First-principles data

transition-state theory on rev-vdW-DF2//r2SCAN+rVV10 (no better than guessing on published processes) gives the initial uptake of tricarbonyl(trimethylenemethane)ruthenium after the inhibitor benzenethiol (100 Pa; a layer with a one-molecule gap in each cell wherever it stays) on Ru(0001) (clean) vs. a-SiO2 (4.1 OH nm⁻²) (precursor at 10 Pa) (remark: this method missed its lab check on sticking probabilities; first steps on ideal surfaces, not a film's selectivity; one patch of a glass that a learned potential made; the reference surface relaxed to a lower form; the slab has a lower form; this approach missed its lab check on selectivity; uptake on Ru(0001) may be too high) a lg of the substrate-to-substrate uptake rate ratio, Ru(0001) divided by SiO2, T = 150 °C of 8.7.